| Crystal | System | Theory | Remark | Bader effective charge of nitrogen in the ground state [e] | Bader charge of N with the core hole (hole charge included) [e] |
|---|---|---|---|---|---|
| bare (0001)-oriented β-Si<sub>3</sub>N<sub>4</sub> surface | surface N atom (bonded to 2 Si, and to Si of the adsorbate; 0.3 Å below the adsorbate-free surface's top heavy atom) beside the adsorbed product of the step SiCl3* → SiCl2* + Cl* (earlier: Si2Cl6 dissociates at its bond to SiCl3; SiCl3 = trichlorosilyl), adsorption density 0.67 nm⁻² | r2SCAN on r2SCAN+rVV10 geometries | the surface is metastable, as it has a lower form; the product may have lower forms | -2.26 | -1.71 |